First-principles data

We ran HSE on Mg4STe3 (space group Pmm2, no. 25) and found that its computed max. energy gap near EF is 2.641 eV and its computed E_LUMO − E_HOMO is 2.641 eV.